Computed values

Crystal & Symmetry & System & Method & Remark & Result \\
\hline
WTe2 & - & neutral V(W) center in a sheet, Te-rich case, periodic cell with 36 atoms & r²SCAN & doubtful: it includes the strain energy of another functional's geometry & formation energy 3.41 eV \\
monoclinic BaSe2 & No. 15 & (010) face, t_film = 12.0 Å & HSE06@PBE & - & calculated smallest direct gap 1.592 eV \\
Te & - & (0001) film, thickness of about 14 Å, with substitution of the outermost Te by Se & r²SCAN & - & work function 5.12 eV \\
rhombohedral CdSnP2 & No. 160 & Ag(Cd) center, substitution level 1/7 & PBEsol & - & density of states within about 0.4 eV of the Fermi level 0.194 states/eV per atom \\
monoclinic ordered SnS1.5Se0.5 & No. 11 & sheet, 1L nanosheet & r2SCAN+D3(BJ) & - & mean distance to the nearest neighbour 2.588 Å; height between the outermost atoms 3.363 Å; lattice constant a 3.701 Å; lattice constant b 12.79 Å \\
trigonal Al3SbAs2 & No. 156 & (11-20) face, t_film = 8.3 Å & PBEsol & - & electron affinity 4.25 eV \\
cubic TiNbCo4 & No. 216 & W(Nb) center, substitution level 1/4 & WC & doubtful: it includes the strain energy of another functional's geometry & substitution energy 0.65 eV \\
triclinic ordered Sn0.0625Ge0.3125Si0.625 & No. 1 & - & PBEsol & doubtful & electron effective mass 0.26 electron masses \\
trigonal ordered Sn0.25Si0.75 & No. 156 & (11-20) face, H-terminated 6.0 Å slab & PBEsol & - & electron affinity 3.11 eV \\
NbSSe & - & sheet & WC & doubtful & work function 5.87 eV \\
trigonal ordered Ga0.5Al0.5Sb & No. 156 & - & r²SCAN & - & lattice constant a 4.339 Å; lattice constant c 7.153 Å \\
rhombohedral PbSb2Te4 & No. 166 & sheet, 2 monolayers & HSE06 & - & calculated band gap 0.75 eV \\